Computed values

Calculations on an extra H atom in amorphous W4N (in one cell, at the most stable site, with nearby atoms W 1.89, W 1.90, W 1.94 Å away) with DFT-r2SCAN (remark: a learned potential made the glass) yield a Bader charge on H of -0.48 e, an approximate partial atomic volume of hydrogen of 2.2 Å^3 and a max. host atom displacement (W moves most) of 0.13 Å. Calculations on a single H substituting for one O in amorphous In–W oxide of composition In:W = 5:1 (charge 0, with H bonded to W at 1.94 Å, In at 1.95 Å, and 2.39 Å from the nearest O) with DFT-r2SCAN (remark: a learned potential made the glass) yield a Bader charge of H of -0.51 e. With DFT-r2SCAN, we obtain for a single H substituting for one O in amorphous Sn–Zn oxide of composition Sn:Zn = 1:1 (charge 0, with H bonded to Sn at 1.74 Å, and 2.81 Å from the nearest O) (remark: a learned potential made the glass) a Bader charge of H of -0.38 e. With DFT-r2SCAN, we obtain for a single H substituting for one O in amorphous Sn–Zn oxide of composition Sn:Zn = 2:1 (charge 0, with H bonded to Sn at 1.89 Å, Sn at 2.31 Å, and 2.54 Å from the nearest O) (remark: a learned potential made the glass) a Bader charge of H of -0.51 e. Calculations on an extra H atom in amorphous Ta4N (in one cell, at the highest saddle of the easiest endless path, with nearby atoms Ta 1.83, Ta 1.92, Ta 1.95 Å away) with DFT-r2SCAN (remark: a learned potential made the glass) yield a Bader charge on H of -0.60 e, an approximate partial atomic volume of hydrogen of 2.1 Å^3 and a max. host atom displacement (Ta moves most) of 0.22 Å. With DFT-r2SCAN, we obtain for interstitial H in amorphous In-Hf-Zn-O with an In:Hf:Zn atomic ratio of 3:1:2 (charge 0, with H bonded to Zn at 1.76 Å, Hf at 2.34 Å, Hf at 2.37 Å, and 2.04 Å from the nearest O) (remark: a learned potential made the glass) a Bader charge of H of -0.21 e.